[r2SCAN] Fe10BeSi6 (P-31m): ρ = 6.56 g/cm^3, energy above the convex hull of competing phases = 28 meV/atom, cohesive energy Ec = 4.83 eV per atom, D(EF) = 0.52 per eV per atom
[r2SCAN+D4] Lu4Hf3S12 (C2/m): ρ = 6.06 g/cm^3, energy above the convex hull of competing phases = 45 meV/atom
[r2SCAN+U] CuMg24Zn4V3O32 (Immm): ρ = 4.31 g/cm^3, energy above the convex hull of competing phases = 75 meV/atom
[r2SCAN] LiCa3ErO5 (C2): ρ = 4.76 g/cm^3, energy above the convex hull of competing phases = 40 meV/atom